crystal; space group; case; expt.; theory; remark; result
Co2Ag3Ir3; Amm2; on the lattice of Co2Ag3Cu3; -; HSE03; -; calculated band-gap energy 0.00 eV
ordered NiNbSi₁.₅Ge₀.₅; P4mm; -; -; optPBE-vdW; -; formation energy from the elements -0.12 eV/atom
Ni₅AgIn₉; P31m; ε_biax = +2% in the (0001) plane; -; r2SCAN; -; mean atomic volume 18.8 A^3/atom
PtCu₁₅; P6̄m2; -; -; PET-OMAD-S (machine-learned potential); -; formation energy from the elements -0.03 eV/atom
Pb3Hg3S2Se4; Cm; -; -; r2SCANh; -; calculated E_g (direct) 1.298 eV
AuRhGeS₄; Imma; ε_biax = -1.5% in the (100) plane; -; HSE06; -; calculated band-gap energy 1.35 eV
La2RhNiB2N2; P-4m2; -; -; PBEsol; -; "DOS near E_F (about ±0.2 eV) 0.288 states/eV per atom; G_Hill 77.30 GPa; polycrystalline Young's modulus (Hill) 202.2 GPa; C11 252.6 GPa; C12 138.5 GPa; C13 128.4 GPa"
Pd3Mn7; C2/m; on the lattice of Pd3Ni7; -; r2SCAN; -; "DOS near E_F (about ±0.2 eV) 0.674 states/eV per atom; near-E_F spin polarization -36.90 %; largest atomic spin magnetic moment 3.663 μB"
Ti₂NbSb; Ama2; ε_biax = -1.5% in the (001) plane; -; OFR2; -; calculated band-gap energy 0.00 eV
HfCoIn5; P4/mmm; -; -; PET-OMat-S (machine-learned potential); without LO-TO splitting; highest-frequency Γ mode without LO–TO splitting 195 cm-1
Sn2CdO3; Pmn21; on the lattice of Sn2MgO3; -; SCAN; -; calculated band-gap energy 0.74 eV
Fr₂HfH₆; P3̄m1; -; -; PBEsol; -; "C33 17.46 GPa; C44 11.09 GPa; ν_VRH 0.235; polycrystalline longitudinal sound velocity 2.128 km/s; transverse sound velocity v_t of the polycrystalline aggregate 1.252 km/s; Θ_D (elastic) 154.2 K"
Ag₇Cu; R3̄m; ε_biax = -3% in the (0001) plane; -; GFN1-xTB (tight binding); -; "total energy per atom referenced to zero strain 14.70 meV/atom; average of the two in-plane principal stresses (tension taken as positive) -4.570 GPa"
AuS₂Cl; C222₁; uniaxially strained by -0.5% along [100]; -; r2SCAN+D3(BJ); -; "threshold energy for strong absorption (10 per micrometer) 1.501 eV; optical reflectivity at a wavelength of 589 nm 46.03 %; optical constant n at 589 nm 3.549; k at 589 nm 2.369; optical constant n at 193 nm 2.024; k at 193 nm 1.221"
Zn₄Ag₃; I4/mmm; -; -; PET-OMAD-S (machine-learned potential); "doubtful: it relaxed to a cell whose proportions differ from the given one's by over 8%; without LO-TO splitting"; highest-frequency Γ mode without LO–TO splitting 165 cm-1
OsNi₄; Immm; -; -; r2SCAN; -; "D_calc 12.57 g/cm^3; nearest-neighbor distance averaged over all atoms 2.458 angstrom; a-axis length 2.535 angstrom; lattice constant b 3.572 angstrom; c-axis length 12.40 angstrom; avg. NN distance at the Os site (12 neighbors) 2.523 angstrom"
InS; Pnnm; -; -; TASK; -; directional harmonic mean hole mass ⟨1/m_h*⟩⁻¹ 0.777 m0
CrB-type ScSi; Cmcm; +1% biaxial strain in the (100) plane; -; HSE06; -; "DOS near E_F (about ±0.2 eV) 0.383 states/eV per atom; average v_F 6.151 10⁵ m/s"
SnGe3O6; R3; -; -; LDA; doubtful: it includes the strain energy of another functional's geometry; formation energy from the elements -1.70 eV/atom
ZrS₃; P2₁/m; uniaxially strained by -2.25% along [001]; unstrained ZrS3 (ZrSe3 type, P21/m): smallest direct gap 2.57 eV (single crystal, E perpendicular to b, optical absorption); GFN1-xTB (tight binding); doubtful: it relaxed to a cell whose proportions differ from the given one's by over 8%; calculated E_g (direct) 1.163 eV
Rb₂BaZn₂S₄; P1̄; P1̄ ordered phase, 50% dissimilar pairs; -; r2SCAN; -; average electron effective mass 0.31 m0
HgAsSb; P4/nmm; -; -; r2SCAN; -; mean atomic volume 25.5 A^3/atom
VTe2; P63mc; -; -; LDA; -; "DOS near E_F (about ±0.2 eV) 0.957 states/eV per atom; largest atomic spin magnetic moment 0.000 μB"
Ta₂CrMn; Fm3̄m; -; -; HSE06; -; formation energy from the elements 0.43 eV/atom